| compound | space group | case | functional | remark | result |
|---|---|---|---|---|---|
| NiS2Se2Ti2 | Cm | -3% strain applied along the [100] axis | PBEsol | - | DOS within ~0.2 eV of E_F 0.382 states/eV per atom; strain energy 6.761 meV atom⁻¹; axial stress under uniaxial loading (tensile positive) -4.343 GPa |
| zinc blende indium bismuthide | - | - | PBE | doubtful | DOS within ~0.2 eV of E_F 0.117 states/eV per atom |
| ordered W0.5Mo0.5 | Ama2 | +3.6% isotropic strain within the (010) plane | PBEsol | - | DOS within ~0.2 eV of E_F 0.549 states/eV per atom; strain energy 54.40 meV atom⁻¹; ⟨σ_∥⟩ (tension positive) 14.82 GPa |
| Bi3P4 | - | sheet | PBE | - | DOS within ~0.2 eV of E_F 0.579 states/eV per atom |
| IrRu | P-6m2 | +1% isotropic strain within the (10-10) plane | PBEsol | - | DOS within ~0.2 eV of E_F 0.900 states/eV per atom; average v_F 5.473 10⁵ m/s; strain energy 6.417 meV atom⁻¹; ⟨σ_∥⟩ (tension positive) 7.344 GPa |
| MgAgZnPb | F-43m | - | PBEsol | - | DOS within ~0.2 eV of E_F 0.470 states/eV per atom; average v_F 10.54 10⁵ m/s |
| IrCuAl2 | P4/mmm | -3% biaxial strain in the (100) plane | r2SCAN | - | DOS within ~0.2 eV of E_F 0.318 states/eV per atom |
| Al5Rh | Amm2 | - | PBEsol | - | DOS within ~0.2 eV of E_F 0.405 states/eV per atom |
| BaIr2P2 | I4/mmm | - | PBE | - | DOS within ~0.2 eV of E_F 0.506 states/eV per atom |
| DyTh | Pm-3m | - | PBEsol+U | not the ground state; doubtful: the cell isn't fully relaxed | DOS within ~0.2 eV of E_F 2.610 states/eV per atom; average v_F 2.261 10⁵ m/s; degree of spin polarisation around E_F -39.83 %; maximum local spin moment 4.342 Bohr magnetons |
| AlCZr2 MAX phase | - | - | r2SCAN | - | DOS within ~0.2 eV of E_F 0.306 states/eV per atom |
| Ge2NiPd | Pmn2_1 | -0.5% strain applied along the [100] axis | PBE | - | DOS within ~0.2 eV of E_F 0.290 states/eV per atom; strain energy 0.121 meV atom⁻¹; axial stress under uniaxial loading (tensile positive) -0.137 GPa |